Au7Fe (space group Fm-3m) was studied in MACE-MPA-0 (machine-learned potential) (remark: not the ground state), where its modulus of rigidity (Hill average) equals 19.91 GPa, its modulus of elasticity (Hill average) equals 56.71 GPa, its elastic tensor component C11 equals 140.4 GPa, its elastic tensor component C12 equals 116.5 GPa, its elastic tensor component C44 equals 28.10 GPa and its polycrystalline Poisson's ratio ν (Hill average) equals 0.424. Within PET-MAD-S 1.6+D3(BJ) (machine-learned potential), ZnSbS3 (space group C2/m) is found to have a modulus of rigidity (Hill average) of 16.26 GPa, a modulus of elasticity (Hill average) of 40.87 GPa and a polycrystalline Poisson's ratio ν (Hill average) of 0.257. Within MACE-MPA-0 (machine-learned potential), La2CuAgGe2 (space group P-6m2) is found to have a modulus of rigidity (Hill average) of 33.34 GPa, a modulus of elasticity (Hill average) of 85.09 GPa, an elastic tensor component C11 of 136.3 GPa, an elastic tensor component C12 of 46.79 GPa, an elastic tensor component C13 of 46.42 GPa and an elastic tensor component C33 of 62.63 GPa. aluminum telluride (Al2Te3) (space group Imm2) was studied in r2SCAN, where its modulus of rigidity (Hill average) equals 16.80 GPa, its modulus of elasticity (Hill average) equals 41.38 GPa, its polycrystalline Poisson's ratio ν (Hill average) equals 0.232, its aggregate compressional wave velocity VP equals 3.294 km s⁻¹ and its isotropic aggregate VS equals 1.947 km s⁻¹. Within SevenNet-0 (machine-learned potential), CaSr2BaTe4 (space group Cmmm) is found to have a modulus of rigidity (Hill average) of 14.05 GPa, a modulus of elasticity (Hill average) of 36.16 GPa, a maximum phonon frequency at Γ (simulation cell) of 136.8 cm^-1, a mixing energy relative to Ba3CaTe4 and Sr3CaTe4 in the Cmmm structure of -4.181 meV atom⁻¹, a polycrystalline Poisson's ratio ν (Hill average) of 0.287 and an aggregate compressional wave velocity VP of 3.171 km s⁻¹. Al4CuCo (space group R-3m) was studied in MACE-MPA-0 (machine-learned potential), where its modulus of rigidity (Hill average) equals 41.99 GPa, its modulus of elasticity (Hill average) equals 110.2 GPa, its elastic tensor component C11 equals 159.1 GPa, its elastic tensor component C12 equals 68.03 GPa, its elastic tensor component C13 equals 63.28 GPa and its elastic tensor component C33 equals 171.7 GPa. MnV2 (space group I4/mmm) was studied in PET-OMat-S (machine-learned potential), where its modulus of rigidity (Hill average) equals 89.87 GPa, its modulus of elasticity (Hill average) equals 236.3 GPa, its elastic tensor component C11 equals 377.3 GPa, its elastic tensor component C12 equals 133.7 GPa, its elastic tensor component C13 equals 134.9 GPa and its elastic tensor component C33 equals 354.1 GPa. Within PBEsol, Au2K3CsSb2 (space group Pm) is found to have a modulus of rigidity (Hill average) of 7.40 GPa, a modulus of elasticity (Hill average) of 19.51 GPa, a polycrystalline Poisson's ratio ν (Hill average) of 0.318, an aggregate compressional wave velocity VP of 2.289 km s⁻¹ and an isotropic aggregate VS of 1.183 km s⁻¹. Within vdW-DF3-opt1, Ba6SnGeO2 (space group Fm-3m) is found to have a modulus of rigidity (Hill average) of 27.92 GPa, a modulus of elasticity (Hill average) of 68.88 GPa, a maximum phonon frequency at Γ (simulation cell) of 308.7 cm^-1, a polycrystalline Poisson's ratio ν (Hill average) of 0.234, an aggregate compressional wave velocity VP of 3.764 km s⁻¹ and an isotropic aggregate VS of 2.219 km s⁻¹. Within PET-OMAD-S (machine-learned potential), IrTa (space group I41/amd) is found to have a modulus of rigidity (Hill average) of 101.6 GPa, a modulus of elasticity (Hill average) of 272.0 GPa, an elastic tensor component C11 of 386.4 GPa, an elastic tensor component C12 of 288.9 GPa, an elastic tensor component C13 of 194.9 GPa and an elastic tensor component C33 of 403.2 GPa. Al3As2Sb (space group Cmc21) was studied in PET-OMAD-S (machine-learned potential), where its modulus of rigidity (Hill average) equals 31.21 GPa, its modulus of elasticity (Hill average) equals 79.97 GPa, its polycrystalline Poisson's ratio ν (Hill average) equals 0.281, its Vickers hardness HV from an empirical formula equals 4.713 GPa, its aggregate compressional wave velocity VP equals 5.108 km s⁻¹ and its isotropic aggregate VS equals 2.818 km s⁻¹. Within PET-OMat-S (machine-learned potential), Ca2IrRhN2 (space group Pmmm) is found to have a modulus of rigidity (Hill average) of 51.10 GPa, a modulus of elasticity (Hill average) of 131.0 GPa, a polycrystalline Poisson's ratio ν (Hill average) of 0.282, an aggregate compressional wave velocity VP of 5.003 km s⁻¹, an isotropic aggregate VS of 2.757 km s⁻¹ and a θD from elastic constants of 358.6 K. PbSn5As6 (space group Cm) was studied in PET-MAD-S 1.6+D3(BJ) (machine-learned potential), where its modulus of rigidity (Hill average) equals 18.66 GPa, its modulus of elasticity (Hill average) equals 46.19 GPa and its polycrystalline Poisson's ratio ν (Hill average) equals 0.238. Sn3HfS3Se5 (space group P3m1) was studied in rVV10, where its modulus of rigidity (Hill average) equals 19.27 GPa, its modulus of elasticity (Hill average) equals 48.92 GPa, its elastic tensor component C11 equals 105.9 GPa, its elastic tensor component C12 equals 28.71 GPa and its elastic tensor component C13 equals 15.87 GPa. Within PET-OMat-S (machine-learned potential), AlAuSe2 (space group C2/c) is found to have a modulus of rigidity (Hill average) of 25.65 GPa, a modulus of elasticity (Hill average) of 66.82 GPa, a maximum phonon frequency at Γ (simulation cell) of 354.3 cm^-1, a polycrystalline Poisson's ratio ν (Hill average) of 0.303, an aggregate compressional wave velocity VP of 3.618 km s⁻¹ and an isotropic aggregate VS of 1.925 km s⁻¹. Cu2YMg2 (space group I4/mmm) was studied in SevenNet-0 (machine-learned potential), where its modulus of rigidity (Hill average) equals 8.42 GPa, its modulus of elasticity (Hill average) equals 24.06 GPa, its elastic tensor component C11 equals 61.07 GPa, its elastic tensor component C12 equals 59.87 GPa, its elastic tensor component C13 equals 46.23 GPa and its elastic tensor component C33 equals 76.13 GPa. Lu3GaN (space group Pm-3m) was studied in SevenNet-0 (machine-learned potential), where its modulus of rigidity (Hill average) equals 40.22 GPa, its modulus of elasticity (Hill average) equals 105.1 GPa, its elastic tensor component C11 equals 180.8 GPa, its elastic tensor component C12 equals 45.76 GPa, its elastic tensor component C44 equals 28.05 GPa and its polycrystalline Poisson's ratio ν (Hill average) equals 0.307. Within PET-MAD-S 1.6 (machine-learned potential), CaIn4Sb2 (space group C2/m) is found to have a modulus of rigidity (Hill average) of 12.01 GPa, a modulus of elasticity (Hill average) of 32.41 GPa, a maximum phonon frequency at Γ (simulation cell) of 186.3 cm^-1, a polycrystalline Poisson's ratio ν (Hill average) of 0.349, an aggregate compressional wave velocity VP of 2.846 km s⁻¹ and an isotropic aggregate VS of 1.372 km s⁻¹. Within MACE-MPA-0 (machine-learned potential), IrLaSr (space group Cmcm) is found to have a modulus of rigidity (Hill average) of 15.31 GPa, a modulus of elasticity (Hill average) of 40.96 GPa, a polycrystalline Poisson's ratio ν (Hill average) of 0.337, an aggregate compressional wave velocity VP of 3.005 km s⁻¹, an isotropic aggregate VS of 1.488 km s⁻¹ and a θD from elastic constants of 154.2 K. Lu2N (space group R-3m) was studied in PET-OMat-S (machine-learned potential), where its modulus of rigidity (Hill average) equals 40.91 GPa, its modulus of elasticity (Hill average) equals 105.2 GPa, its elastic tensor component C11 equals 179.6 GPa, its elastic tensor component C12 equals 45.62 GPa, its elastic tensor component C13 equals 27.76 GPa and its elastic tensor component C33 equals 174.8 GPa. Within PET-OMat-S (machine-learned potential), SnZn2Sc2 (space group Cmmm) is found to have a modulus of rigidity (Hill average) of 42.24 GPa, a modulus of elasticity (Hill average) of 106.5 GPa, a polycrystalline Poisson's ratio ν (Hill average) of 0.261, an aggregate compressional wave velocity VP of 4.756 km s⁻¹, an isotropic aggregate VS of 2.704 km s⁻¹ and a θD from elastic constants of 332.4 K. Y2Sc2InN5 (space group Immm) was studied in PET-OMAD-S (machine-learned potential), where its modulus of rigidity (Hill average) equals 117.7 GPa, its modulus of elasticity (Hill average) equals 288.0 GPa, its polycrystalline Poisson's ratio ν (Hill average) equals 0.223, its aggregate compressional wave velocity VP equals 7.479 km s⁻¹, its isotropic aggregate VS equals 4.465 km s⁻¹ and its θD from elastic constants equals 630.2 K. PbHgS2 (space group C2/m) was studied in LDA (remark: doubtful: the cell is unstable against strain in DFT), where its modulus of rigidity (Hill average) equals 10.86 GPa, its modulus of elasticity (Hill average) equals 30.66 GPa and its polycrystalline Poisson's ratio ν (Hill average) equals 0.412. Within SevenNet-l3i5+D3(BJ) (machine-learned potential), magnesium germanium nitride (MgGeN2) (space group Cm) is found to have a modulus of rigidity (Hill average) of 76.66 GPa, a modulus of elasticity (Hill average) of 196.9 GPa, a polycrystalline Poisson's ratio ν (Hill average) of 0.284, an aggregate compressional wave velocity VP of 7.621 km s⁻¹, an isotropic aggregate VS of 4.183 km s⁻¹ and a θD from elastic constants of 609.1 K. Within PET-OMat-S+D3(BJ) (machine-learned potential), ordered BaSe0.8Te0.2 (space group Immm) is found to have a modulus of rigidity (Hill average) of 20.70 GPa, a modulus of elasticity (Hill average) of 52.21 GPa, a polycrystalline Poisson's ratio ν (Hill average) of 0.261, an aggregate compressional wave velocity VP of 3.573 km s⁻¹, an isotropic aggregate VS of 2.031 km s⁻¹ and a θD from elastic constants of 201.0 K. CuZrGe (space group P-62m) was studied in MACE-MPA-0 (machine-learned potential), where its modulus of rigidity (Hill average) equals 62.87 GPa, its modulus of elasticity (Hill average) equals 162.0 GPa, its elastic tensor component C11 equals 172.2 GPa, its elastic tensor component C12 equals 82.20 GPa, its elastic tensor component C13 equals 112.8 GPa and its elastic tensor component C33 equals 213.4 GPa. Within MACE-MPA-0 (machine-learned potential), AlKGe (space group P-6m2) is found to have a modulus of rigidity (Hill average) of 20.17 GPa, a modulus of elasticity (Hill average) of 50.06 GPa, an elastic tensor component C11 of 87.39 GPa, an elastic tensor component C12 of 32.73 GPa, an elastic tensor component C13 of 10.92 GPa and an elastic tensor component C33 of 38.59 GPa. Within MACE-MPA-0+D3(BJ) (machine-learned potential), RbCdIrCl6 (space group P312) is found to have a modulus of rigidity (Hill average) of 7.34 GPa, a modulus of elasticity (Hill average) of 19.13 GPa, an elastic tensor component C11 of 40.43 GPa, an elastic tensor component C12 of 21.24 GPa, an elastic tensor component C13 of 11.16 GPa and an elastic tensor component C33 of 12.43 GPa. Within MACE-MPA-0 (machine-learned potential), Ag3NiAl4 (space group P4/mmm) is found to have a modulus of rigidity (Hill average) of 23.10 GPa, a modulus of elasticity (Hill average) of 63.80 GPa, an elastic tensor component C11 of 125.7 GPa, an elastic tensor component C12 of 73.37 GPa, an elastic tensor component C13 of 76.48 GPa and an elastic tensor component C33 of 103.8 GPa. IrSbTe (space group Pca21) was studied in PET-MAD-S 1.6 (machine-learned potential), where its modulus of rigidity (Hill average) equals 72.10 GPa, its modulus of elasticity (Hill average) equals 177.7 GPa, its polycrystalline Poisson's ratio ν (Hill average) equals 0.233, its aggregate compressional wave velocity VP equals 4.367 km s⁻¹, its isotropic aggregate VS equals 2.578 km s⁻¹ and its θD from elastic constants equals 301.1 K. ZrNbZn (space group I4mm) was studied in PET-MAD-S 1.6 (machine-learned potential), where its modulus of rigidity (Hill average) equals 32.95 GPa, its modulus of elasticity (Hill average) equals 89.50 GPa, its elastic tensor component C11 equals 154.4 GPa, its elastic tensor component C12 equals 69.59 GPa, its elastic tensor component C13 equals 88.77 GPa and its elastic tensor component C33 equals 142.9 GPa. Al2Ga2TiO8 (space group C2/m) was studied in PBEsol, where its modulus of rigidity (Hill average) equals 81.89 GPa, its modulus of elasticity (Hill average) equals 211.9 GPa, its maximum phonon frequency at Γ (simulation cell) equals 848.4 cm^-1, its mixing energy relative to Ga4TiO8 and Al4TiO8 in the C2/m structure equals 12.24 meV atom⁻¹, its polycrystalline Poisson's ratio ν (Hill average) equals 0.294 and its aggregate compressional wave velocity VP equals 8.012 km s⁻¹.